Ru2AlKO6 [Imm2, #44], under biaxial strain of +1% in the (001) plane | LDA | E_strain 2.038 meV/atom | average in-plane normal stress (+ tensile, − compressive) 3.034 GPa
Ga2TeSe [P-6m2] | PBE+D3(BJ) | minimum optical phonon frequency ω_min at the Γ point (imaginary modes negative) 18.83 cm⁻¹
CuAl [P4/mmm, #123] | SevenNet-l3i5 (machine-learned potential) (remark: doubtful: it relaxed to a cell whose proportions differ from the given one's by over 8%) | Hill-averaged shear modulus G_H 24.18 GPa | E_Hill 67.73 GPa | elastic stiffness c11 150.2 GPa | elastic stiffness c12 93.06 GPa | elastic stiffness c13 103.0 GPa | elastic stiffness c33 126.2 GPa [experiment: CuAl (body-centred orthorhombic): Young's modulus = 138 GPa]
Pb6SSe5 [C2/m] | PBE | a 7.574 Å | cell length b 13.12 Å | unit-cell edge length c 7.575 Å | mass per unit volume 7.817 g cm⁻³ | mean nearest-neighbour distance 3.059 Å | lattice angle β of the conventional cell 109.5 °